(O<sub>2</sub>)_i in amorphous In–Ga–Zn–O (In:Ga:Zn = 2:1:1), at a site beside a void where it rests at charge 0 as a triplet O2 molecule, with O bonded to In at 2.61 Å, and O bonded to Zn at 2.30 Å, Fermi level at the conduction band minimum, against O2 gas by HSE (remark: a learned potential made the glass; not checked against measurements, and a related check on crystals missed; without dispersion; one site in one model) => defect formation energy E^f[X^q] for q = 0 1.64 eV
an isolated pair of neutral Ti and Ba atoms, lowest electronic state found, classical scattering by the repulsive part of the potential, Ba striking Ti at rest, by laboratory energy by scalar-relativistic r2SCAN (remark: not checked against measurements) => nuclear stopping cross section at 387 eV 699 eV Å², nuclear stopping cross section at 1161 eV 1280 eV Å², nuclear stopping cross section at 3869 eV 2200 eV Å², nuclear stopping cross section at 11607 eV 3400 eV Å²
Si2N2O (Cmc21), F on O's site next to a vacancy of Si, charge -3, C1 symmetry by RPBE at r2SCAN's lattice => F-Si bond distance at the defect site 1.595 Å
reaction TiF4* + SiI3* → TiF3* + SiFI3* on Si-terminated C49-TiSi2(021) (axes a < c < b) by rev-vdW-DF2 (remark: this method puts whole depositions too far uphill; the surface itself rearranges; an adsorbate has partly split) => Δ<sub>r</sub>E for separately adsorbed species 0.02 eV
AlN (P6<sub>3</sub>mc, No. 186), hexagonal wurtzite, stretched by the same strain along both axes in (11-20), thickness unconstrained by r²SCAN => change in volume when biaxially strained by 12% 21.2 %, change in volume when biaxially strained by 14% 25.4 %, change in volume when biaxially strained by 16% 29.8 %, change in volume when biaxially strained by 18% 34.5 %, change in volume when biaxially strained by 20% 41.0 %
low-density amorphous structure of InGaZnO<sub>4</sub> at 5.53 grams per cubic centimetre, Ga atom (bonded to 4 O; 3.61 Å from the defect) at an O vacancy (charge +2; the missing O was bonded to 2 In and 2 Zn; nearest metals In at 2.0 Å, Zn at 2.5 Å, In at 2.6 Å, Zn at 3.1 Å and Zn at 3.3 Å) by HSE06 on r2SCAN geometries (remark: such values missed their lab check; a learned potential made the glass; includes a lasting rearrangement of the glass; the sign means little, as η is near 1) => C_Q (e²qQ/h) of ⁷¹Ga 14.6 MHz
gas-phase ion-pair formation e⁻ + Cu(OiPr) → Cu⁻ + OiPr⁺ (rearranged) + e⁻ by CCSD(T)//ωB97X-D3(BJ) (remark: not checked against measurements) => thermochemical onset at 0 K 7.32 eV
SiH<sub>2</sub>CH<sub>3</sub>(ads) → SiHCH<sub>3</sub>(ads) + H(ads) on Si-terminated IrSi(011) (axes b < a < c) by r2SCAN+rVV10//rev-vdW-DF2 (remark: the same calculation in rev-vdW-DF2 missed its lab check; no saddle was found on the path) => E<sub>a</sub> along the proposed path (from the adsorbed reactant) 0.30 eV
clean Ru(0001), O atom (in CO; bonded to C) of reacted CoCp(CO)2 (split into C6H5CoO (on Ru) and CO (on Ru)), adsorbed at a surface density of 0.99 × 10¹⁴ per cm² by r2SCAN ΔSCF on r2SCAN+rVV10 geometries (remark: its lab check passed, but had no case like this; other products may be lower) => E<sub>B</sub>(O 1s) (E<sub>F</sub> = 0, calibrated to one experimental line) 531.81 eV
midpoint configuration between AbC AcB and AbC BaC in antiparallel-stacked bilayer PtS<sub>2</sub>, with -4% biaxial strain applied, stacking notation starts at the bottom, capitals mark anions by r2SCAN+rVV10 (remark: not checked against measurements) => stacking energy ΔE<sub>stack</sub> relative to the AbC AcB registry 16.27 meV per unit cell, interlayer separation measured between the facing planes of atoms 3.180 Å
the gas-phase dissociative ionization e⁻ + PtO2 → PtO⁺ + O + 2 e⁻ by r2SCAN-D4//ωB97X-D3(BJ) (remark: not checked against measurements) => thermochemical onset at 0 K 15.10 eV
gas-phase bond fission of IrH<sub>3</sub> yielding IrH<sub>2</sub> + H by PBE0-D3(BJ)//ωB97X-D3(BJ) (remark: not checked against measurements) => bond dissociation energy (BDE) at 0 K 3.07 eV
a-Al<sub>2</sub>O<sub>3</sub> with a surface OH coverage of 7.2 per nm², MoO2Br2 adsorbed on a full inhibitor layer of acetic acid (bound by AcOH + OH* → C2H3O2* + H2O; 5.4 per nm²), surface cell area 1.11 nm² by r2SCAN+rVV10 (remark: one patch of a glass that a learned potential made; the reference layer relaxed to a lower form; the slab has a lower form) => nearest-neighbor distance from the molecule's Mo to inhibitor O 2.18 Å, height of the precursor's Mo relative to the undisturbed layer's topmost non-H atom 1.4 Å, sum of the Bader net atomic charges over the adsorbed molecule -0.08 e
Ni<sub>6</sub>Lu<sub>3</sub>Si<sub>2</sub> (Im-3m, No. 229), r2SCAN-optimized geometry by r2SCAN + spin-orbit coupling + Boltzmann transport with a constant mean free path (remark: the same calculation in r2SCAN missed its lab check) => apparent carrier concentration from the magnitude of the mean Hall coefficient at 295 K 0.449 ×10²² cm⁻³, μ<sub>H</sub>/λ at 295 K (mean free path λ in nm) 2.53 cm2/V·s
hydrogenated amorphous silicon carbonitride (a-SiCN:H, 39 at.% H, Si<sub>36</sub>N<sub>22</sub>C<sub>28</sub>H<sub>54</sub> cell), one CO2 molecule, at the limiting aperture of a single model cell, centered 1.96 Å from the closest atom of the undeformed glass, with a nearest contact of 2.12 Å from diffusant C to network H by transition-state theory on r2SCAN+rVV10 (remark: not checked against measurements; the glass is a bond-switching model; may hold only below about 10^4 Pa; for the intact gas, which may also react with the glass; uncertain by an order of magnitude or more; a real film may be far more permeable) => log10(P in mol/m/s/Pa) for the given cell, dilute-gas regime, 25 °C -20.9
dissociative electron capture by gaseous WBr3 to give WBr2 + Br⁻ by ωB97M-V//ωB97X-D3(BJ) (remark: not checked against measurements) => thermochemical onset at 0 K 0.49 eV
the gas-phase reaction SiH3OH → SiH2OH + H by a collision-limit estimate on r2SCAN-D4//PBE0-D3(BJ) with Lindemann falloff (remark: not checked against measurements) => log10 of the upper limit to the rate constant in s⁻¹ at 300 °C in 100 Pa of N<sub>2</sub> -17.9
monoclinic HfO<sub>2</sub>(001) hydroxylated to 7.6 bridged OH groups/nm², surface O atom (bonded to H and 2 Hf; level with the surface's top heavy atom; one of 4 alike) by PBEsol ΔSCF on r2SCAN+rVV10 geometries (remark: its lab check passed, but had no case like this) => O 1s core-electron binding energy (CEBE) relative to vacuum after calibration to a single measured line 536.48 eV, E<sub>B</sub>(O 1s) − E<sub>B</sub>(substrate O 1s) 1.08 eV
aqueous cleavage of the Ge-Ge bond of GeH2(GeH3)-GeH3 (a cluster model of germanium) by two HF, 1 M pre-complexed etchant, +3 explicit H2O, direct reaction, no adduct formed by ωB97M-V/SMD//B3LYP-D4 (remark: this method missed its lab check; ωB97M-V's barriers for Ge and SiGe are far above those from measured etch rates) => electronic part (gas phase) of the Gibbs activation barrier at 25 °C 156.4 kJ mol⁻¹, implicit-solvent correction to the activation free energy at 25 °C -37.9 kJ mol⁻¹, zero-point component ΔE<sub>ZPE</sub> of the Gibbs activation energy at 25 °C -6.1 kJ mol⁻¹, thermal enthalpy contribution to ΔG‡ at 25 °C 2.5 kJ mol⁻¹, −TΔS contribution to ΔG‡ at 25 °C 48.3 kJ mol⁻¹
oxygen vacancy (V_O) close to the interface between amorphous ZrO<sub>2</sub> and amorphous Al<sub>2</sub>O<sub>3</sub>, mixed Al/Zr coordination (1 Al, 2 Zr), 0.1 Å inside a-Al<sub>2</sub>O<sub>3</sub> from interface 1 by r²SCAN (remark: one site in one model; one charge is only metastable; the glass itself may hold the carrier; the same calculation in HSE06 missed its lab check) => defect level (-1/-2) above E<sub>V</sub> of a-ZrO<sub>2</sub> 4.25 eV
gas-phase dissociative electron attachment e⁻ + CrO2Me2 → Cr(O)Me2 + O⁻ by ωB97M-V//ωB97X-D3(BJ) (remark: not checked against measurements; unsure, as CCSD(T) disagrees; the double hybrid and the other functionals disagree) => thermochemical onset at 0 K 3.14 eV
gas-phase reaction SbH2(SMe) → SbH2 + SMe by ωB97M-V//PBE0-D3(BJ) (remark: not checked against measurements) => BDE at 298 K 229.5 kJ mol⁻¹, Gibbs free energy of reaction at 298 K and 1 bar 183 kJ mol⁻¹, Gibbs free energy of reaction at 500 K and 1 bar 152 kJ mol⁻¹, Gibbs free energy of reaction at 700 K and 1 bar 121 kJ mol⁻¹
CH<sub>3</sub>N(CH<sub>3</sub>)CHCHN(CH<sub>3</sub>)CH<sub>3</sub>* dissociation to CH<sub>3</sub>N(CH<sub>2</sub>)CHCHN(CH<sub>3</sub>)CH<sub>3</sub>* + H* on Ni-terminated δ-Ni<sub>2</sub>Si(100) (cell axes ordered b < a < c) by rev-vdW-DF2 (remark: this method missed its lab check) => E<sub>a</sub> from the adsorbed reactant 0.76 eV, saddle-point energy with respect to the gaseous reactant -1.64 eV
TaN (P-6m2), WC-type structure, in tension along [2-1-10], other stresses relaxed by GGA-PBEsol => Cauchy stress at 15% tensile strain 56.5 GPa, Cauchy stress at 17.5% tensile strain 60.7 GPa, Cauchy stress at 20% tensile strain 63.5 GPa, Cauchy stress at 22.5% tensile strain 64.7 GPa, Cauchy stress at 25% tensile strain 64.9 GPa, Cauchy stress at 27.5% tensile strain 64.0 GPa
1st TS for Si-N cleavage with HF<sub>2</sub>⁻(aq) as the etching species and the Si(OH)<sub>3</sub>-NHCH<sub>3</sub> cluster standing in for SiCN, 3 further explicit waters, etchant at 1 mol/L, associative path; at this point: Si-F forms by ωB97M-V/SMD//B3LYP-D4 => Wiberg bond order between the central Si and the leaving N 0.49, intrinsic atomic orbital (IAO) charge on the Si center 1.89 e, charge of the departing N atom in the intrinsic atomic orbital basis -0.64 e, Si-F Wiberg bond order (forming bond) 0.15
[Sn(H<sub>2</sub>O)<sub>5</sub>]²⁺ + C<sub>5</sub>H<sub>7</sub>O<sub>2</sub>⁻ = [Sn(C<sub>5</sub>H<sub>7</sub>O<sub>2</sub>)(H<sub>2</sub>O)<sub>2</sub>]⁺ + 3 H<sub>2</sub>O (aqueous), ligand, in any protonation state: acetylacetonate by ωB97M-V/SMD//B3LYP-D4 with 12 explicit outer waters (remark: this method missed its lab check; the method's mean absolute error on like measurements is 1.8 log units) => log10 K<sub>assoc</sub> at T = 25 °C 6.2, standard reaction free energy ΔG° at 25 °C -35.3 kJ mol⁻¹
gaseous C2H, name: ethynyl radical by CCSD(T)//ωB97X-D3(BJ) (remark: not checked against measurements) => ionisation energy (vertical) 11.74 eV, EA_vert 2.87 eV, anion vertical detachment energy 3.01 eV
gaseous NiHF, name: fluorohydridonickel by ωB97M-V without VV10//ωB97X-D3(BJ) (remark: not checked against measurements) => mean electronic polarisability at zero frequency 4.09 Å^3
gaseous PtMe(cod)⁻, rearranged, anion of: (1,5-cyclooctadiene)(methyl)platinum by ωB97M-V//ωB97X-D3(BJ) => multiplicity of the electronic ground state 1
clean m-ZrO<sub>2</sub>(-111), etch step CF4(g) → CF3 (on 1 O) + F (on 1 Zr) (CF4 breaking its C-F bond), 1.33 nm² supercell by transition-state theory on ωB97M-V//r2SCAN+rVV10 (remark: not checked against measurements) => lg(r/s⁻¹) per free surface site at 25 °C, starting from the gas at a pressure of 1 Torr -30.9, lg(r/s⁻¹) per free surface site at 250 °C, starting from the gas at a pressure of 1 Torr -16.7, lg(r/s⁻¹) per free surface site at 600 °C, starting from the gas at a pressure of 1 Torr -8.9, log10 of the rate constant (s⁻¹) from the adsorbed state at 25 °C -26.4, log10 of the rate constant (s⁻¹) from the adsorbed state at 250 °C -9.9, log10 of the rate constant (s⁻¹) from the adsorbed state at 600 °C -1.1
TiN(100) (clean surface), reaction Mo(PhEt)2 → Mo(PhEt)* + PhEt* (Mo(PhEt)2 = bis(ethylbenzene)molybdenum) at a full inhibitor layer of aniline (bound by aniline → C6H6N* + ½ H2; 4.5 per nm²), less one molecule per cell,, surface cell area 1.78 nm² by optB88-vdW//r2SCAN+rVV10 (remark: not checked against measurements; from a constrained structure, not a true saddle) => activation energy from the adsorbed state 5.38 eV
the reaction MoF5(g) + 5/2 HCHO(g) → Mo(s) + 5/2 CO(g) + 5 HF(g) by ωB97M-V with measured sublimation enthalpies (remark: this method missed its lab check) => reaction enthalpy ΔH at T = 298 K -0.56 eV